Computed values

Compound, System, Functional, Remark, Initial-state oxygen 1s core-electron binding energy minus its mean value in the film without defects [eV], Initial-state O 1s core-level binding energy shift relative to the same atom in the defect-free structure [eV]
amorphous InGaZnO4, "O atom (bonded to 3 In and 1 Ga; 2.92 Å from the defect) at interstitial H (charge -1; as a hydroxyl; nearest metals Zn at 2.4 Å, Zn at 2.5 Å, Zn at 2.6 Å, In at 2.6 Å and Ga at 2.8 Å)", r²SCAN, "not checked against measurements; a learned potential made the glass; it may ionize in a larger cell; metals trap two of the electrons, and in HSE06 such forms are almost never as stable as charge +1; without the cell's charged background, about 0.2 eV higher per unit of positive charge; with the core hole its sign may differ", 0.02, -0.05